- gas-phase reaction W(nPr)Cl5 → WCl5 + nPr: a collision-limit estimate on ωB97M-V//PBE0-D3(BJ) (remark: not checked against measurements; spin-orbit coupling is treated only roughly) common logarithm of an upper bound on the high-pressure-limit rate constant in s⁻¹ at 200 °C 10.5, common logarithm of an upper bound on the high-pressure-limit rate constant in s⁻¹ at 300 °C 12.2
- zinc-blende cadmium sulphide, Cr interstitial: HSE06 (remark: a lower state may be missing; a charge may not be stable; a further charge may be stable; this method missed its lab check) most positive stable charge 3 e
- Me-amd* + NH3* → HMe-amd* + NH2* on the Ru(0001) surface, HMe-amd: N,N'-dimethylacetamidine, Me-amd: N,N'-dimethylacetamidinate: r2SCAN+rVV10//rev-vdW-DF2 (remark: the same calculation in rev-vdW-DF2 missed its lab check) energy barrier measured from the isolated adsorbed reactants 0.78 eV
- an O vacancy near the interface of monoclinic HfO2(001) on amorphous SiO2, 2.0 Å into the amorphous SiO2 from interface 1, at a site bonded to 2 Si, Fermi level at the VBM of monoclinic HfO2, against O2 molecules: HISS (remark: one site in one model; a nearby site is lower; a lower state of another sort isn't counted; not checked against measurements) defect formation energy E_f for q = 0 5.84 eV